First-principles data

Task: estimate the transition-state theory on r²SCAN+rVV10 result for the Ru monomer on Cu(111) with a quarter of the first-layer atoms replaced by Ti (remark: not checked against measurements; the added element's arrangement is assumed).
Answer: hop frequency per pathway in the easiest direction at 25 °C 25 s⁻¹, hop frequency per pathway in the easiest direction at 100 °C 4700 s⁻¹, hop frequency per pathway in the easiest direction at 250 °C 1.8e+06 s⁻¹ and hop frequency per pathway in the easiest direction at 400 °C 4.9e+07 s⁻¹

Q: What does r²SCAN+rVV10 give for an Au(Cd) center in wurtzite cadmium(II) selenide [P6_3mc]?
A: The QTAIM charge of the Au atom with the defect in the -1 charge state is 0.02 e.

Q: What does LAK on r²SCAN geometries give for an H atom (of a hydroxyl; nearest O at 1.007 and 1.55 Å; its O has Ga at 1.86 Å (which has 4 O), Ga at 2.04 Å (5 O)) at interstitial H (charge +1; as a hydroxyl; nearest metals Ga at 2.3 Å, Ga at 2.5 Å, Zn at 2.6 Å, Ga at 2.6 Å and Zn at 3.1 Å) in a-GaZnO (Ga:Zn = 5:1) (remark: such values missed their lab check, which had only other elements; a learned potential made the glass)?
A: The ²H quadrupole coupling constant C_Q is 0.167 MHz and the asymmetry parameter η of the electric field gradient tensor is 0.11.

Task: estimate the r²SCAN+rVV10 result for the etch step H2O2(g) → H2O (near the surface, with no covalent bond to it) + O (on the site's own Si and its neighbour Si), with the surface's Si-Si parted (the first reaction of H2O2 near the Si-Si back bond of (*Si)(*SiH)2SiF) on Si(110) surface with each topmost Si atom bonded to one H atom (1.25 nm² cell) (remark: a structure isn't fully relaxed).
Answer: TS bond distance of the O–O bond cleaved in the reaction 1.75 Å and transition-state imaginary frequency ν‡ (lower limit) 500 cm^-1

Task: estimate the harmonic transition-state theory on rev-vdW-DF2 result for the reaction ZrF4* + SiH3* → ZrF3* + SiH3F* on Si-terminated ZrSi2(021) (axes c < a < b) (remark: this method missed its lab check on barriers; the saddle is only one stage's, and another may be higher; DFT didn't follow the whole path).
Answer: base-10 logarithm of the per-site forward rate constant in s⁻¹ at 200 °C and unit coverages -1.1, base-10 logarithm of the per-site forward rate constant in s⁻¹ at 300 °C and unit coverages 1.4, base-10 logarithm of the per-site forward rate constant in s⁻¹ at 400 °C and unit coverages 3.2 and log10 of the reverse rate constant in s⁻¹ at 300 °C, per site at unit coverages 7.9

Q: What does optB88-vdW//rev-vdW-DF2 give for copper atom adsorbed on Al-terminated θ-CuAl2(001) precovered with H at 19.2 per nm² (1.46 nm² cell) (remark: the same calculation in rev-vdW-DF2 missed its lab check on clean surfaces)?
A: The formation energy relative to Cu(s) is -0.09 eV.

Q: What does HISS give for the Hf(Al)-H(i) associate in alpha-aluminum(III) oxide (net spin 1 μB at charge -1 and 0 μB at charge -2, in a metastable form at charge -1) (remark: one vibration describes it poorly; such values missed their lab check)?
A: The Huang–Rhys factor on the q = -1 potential energy surface, starting from the q = -2 structure is 42, the accepting-mode phonon energy ħΩ for charge state -1, along the -1/-2 configuration coordinate is 37 meV, the Huang–Rhys factor on the q = -2 potential energy surface, starting from the q = -1 structure is 43, the accepting-mode phonon energy ħΩ for charge state -2, along the -1/-2 configuration coordinate is 51 meV and the PL band width W(0 K) for hole capture by the -2 state is 0.63 eV.

Q: What does DFT-HSE06 give for the Al(La)-Sr(La) associate in A-type lanthanum sesquioxide (charge 0, spin 1/2, about C1 symmetry, nucleus: La with 7 O at 2.36 to 2.78 Å, 2.71 Å from the atom with the most spin) (remark: a lower, rearranged state exists)?
A: The Voronoi spin population of the atom is -0.005 electrons, the atomic p spin population ρ_p (PAW sphere) is -0.001 electrons, the integrated d spin density inside the atomic PAW sphere is -0.002 electrons and the f-orbital spin population in the atom's PAW sphere is -0.001 electrons.

Task: estimate the RPBE on rescaled r²SCAN geometries result for the Cl-F pair (Cl off-centre on a vacant Ru site and F off-centre on a vacant Ru site) in Ru [P63/mmc] (96-site supercell, 2.56 Å apart, on lattice sites 2.65 Å apart, sharing no host neighbours, Cl beside 4 Ru, F beside 3 Ru) (remark: the same calculation in r2SCAN missed its lab check on indium's pairs in Cu and Ag; may include binding to the vacancies beside the guests).
Answer: binding energy of the complex (positive if association is favoured) 1.282 eV

Task: estimate the DFT-r2SCAN result for C on Si's site near the interface of Si4O5N2 on Si(001) (3.5 Å into the Si from interface 1) (remark: one site in one model; shallow levels aren't counted).
Answer: defect charge stable across the Si bandgap 0.00 e

Q: What does LAK on r²SCAN geometries give for AlAs (F-43m) with Cd on 6.25% of the Al sites (1.4×10²¹ cm⁻³) (periodic array of neutral dopants, at the undoped r2SCAN lattice, no spin-orbit coupling) (remark: the same calculation in HSE06 missed its lab check)?
A: The computed ΔE_g on doping (host-like band edges) is -0.130 eV.

Q: What does r²SCAN+rVV10 give for a surface O atom (bonded to H and Al, and to Zr of the adsorbate; donating an H bond to O; level with the adsorbate-free surface's top heavy atom; one of 2 alike) beside intact adsorbed ZrCl4 on OH/H-terminated AlN(10-10) (one OH on each top-layer Al, one H on each top-layer N) (coverage 1.08 per nm²) (remark: the surface is metastable, as it has a lower form)?
A: The O-H bond distance is 0.98 Å, the O-Al bond distance is 1.77 Å, the O–Zr bond length to the adsorbate is 2.26 Å and the length of the hydrogen bond donated to oxygen, measured between H and the acceptor is 1.93 Å.